Be19CrO20 in P4_2/mmc by r2SCAN+U, with PBEsol+U's ε∞ => static dielectric constant 7.3
hafnium tungstate in C2/c by r2SCANh => static dielectric constant 14.8